At the r²SCAN with HSE06 band edges level, a substitutional oxygen impurity at the nitrogen site (O_N) in Ga7 In1 N8 [Cm] (site 2a: 0.27 0 0.67) shows an ε(0/+) − Ev of 2.67 eV and an Ec − ε(0/+) of 0.02 eV.
At the DD-RSH-CAM level, a hafnium interstitial (Hf_i) in K2NiF4-type Sr2HfO4 (remark: The perfect crystal gains by a distortion that a defect or a carrier set off in another calculation, so it is probably unstable at 0 K, and these numbers are for the undistorted form) shows an ε(2+/4+) − Ev of 4.81 eV and an Ec − ε(2+/4+) of 1.90 eV.
According to r²SCAN+rVV10 with HSE06 band edges, a substitutional fluorine impurity at the tellurium site (F_Te) in Bi1 Sb1 Te3 [P2/m] (1e (0.5, 0.5, 0)) has an ε(-/+) − Ev of 0.44 eV and an Ec − ε(-/+) of 0.20 eV.
At the PBE0 level, a complex of a substitutional fluorine impurity at the oxygen site and a substitutional titanium impurity at the hafnium site (F_O–Ti_Hf) in Hf1 O2 [Pca21] shows an ε(+/2+) − Ev of 0.88 eV, an ε(0/+) − Ev of 3.74 eV and an ε(-/0) − Ev of 5.29 eV.